Simulation summary

monoclinic hafnium(IV) oxide in P2₁/c, silver at an interstitial site (Agᵢ), in the q = +3 charge state by r2SCAN (remark: such values missed their lab check) → initial-state O 1s core-level binding-energy shift relative to the perfect crystal, averaged over 4 atoms 2.0 Å from the defect center 2.08 eV, initial-state O 1s core-level binding-energy shift relative to the perfect crystal, averaged over 2 atoms 2.7 Å from the defect center 0.66 eV, initial-state O 1s core-level binding-energy shift relative to the perfect crystal, averaged over 2 atoms 3.1 Å from the defect center 0.67 eV, initial-state O 1s core-level shift ΔEB with respect to the perfect crystal for the atom at 3.4 Å from the defect centre 0.60 eV, initial-state O 1s core-level binding-energy shift relative to the perfect crystal, averaged over 2 atoms 4.2 Å from the defect center 0.83 eV
corundum (aluminum(III) oxide), carbon incorporated on the oxygen sublattice next to a missing oxygen atom (C_O–v_O), in the q = +2 charge state by r2SCAN (remark: such values missed their lab check) → initial-state O 1s core-level shift ΔEB with respect to the perfect crystal for the atom at 2.1 Å from the defect centre 2.54 eV, initial-state O 1s core-level shift ΔEB with respect to the perfect crystal for the atom at 2.3 Å from the defect centre 1.12 eV, initial-state O 1s core-level shift ΔEB with respect to the perfect crystal for the atom at 2.6 Å from the defect centre 0.54 eV, initial-state O 1s core-level shift ΔEB with respect to the perfect crystal for the atom at 3.0 Å from the defect centre 1.12 eV, initial-state O 1s core-level shift ΔEB with respect to the perfect crystal for the atom at 3.2 Å from the defect centre 0.79 eV, initial-state O 1s core-level binding-energy shift relative to the perfect crystal (single atom 3.5 Å from the defect center, lower value of the 2 inequivalent sites at that distance) 1.05 eV
monoclinic ordered Hf₀.₅Zr₀.₅O₂ in Pc, carbon incorporated on the oxygen sublattice next to nitrogen incorporated on the oxygen sublattice (C_O–N_O), polar orthorhombic, plane-by-plane Hf/Zr (001) stacking, charge q = +1, at the O position with 2 bonds to Hf (d = 2.12–2.24 Å) and 2 to Zr (d = 2.15–2.26 Å) and that with 2 bonds to Hf (d = 2.13–2.25 Å) and 2 to Zr (d = 2.13–2.26 Å) by r2SCAN (remark: such values missed their lab check) → initial-state O 1s core-level shift ΔEB with respect to the perfect crystal for the atom at 2.6 Å from the defect centre 0.18 eV, initial-state O 1s core-level binding-energy shift relative to the perfect crystal (single atom 2.8 Å from the defect center, lower value of the 2 inequivalent sites at that distance) 0.19 eV, O 1s BE shift vs. defect-free bulk in the initial-state approximation (single atom 2.8 Å from the defect centre, higher-valued of 2 environments at this distance) 0.31 eV, initial-state O 1s core-level shift ΔEB with respect to the perfect crystal for the atom at 2.9 Å from the defect centre 0.11 eV, initial-state O 1s core-level shift ΔEB with respect to the perfect crystal for the atom at 3.0 Å from the defect centre 0.05 eV, initial-state chemical shift of the oxygen 1s binding energy, referenced to the perfect host, for the atom with the 3rd highest value among 3 distinct kinds located 3.1 Å from the centre of the defect 0.05 eV
alpha-quartz silicon(IV) oxide, sulfur incorporated on the oxygen sublattice next to the oxygen self-interstitial (S_O–Oᵢ), in the q = -2 charge state by r2SCAN (remark: such values missed their lab check) → initial-state O 1s core-level shift ΔEB with respect to the perfect crystal for the atom at 4.4 Å from the defect centre -2.23 eV, initial-state O 1s core-level shift ΔEB with respect to the perfect crystal for the atom at 4.6 Å from the defect centre -1.99 eV, initial-state O 1s core-level shift ΔEB with respect to the perfect crystal for the atom at 5.7 Å from the defect centre -2.48 eV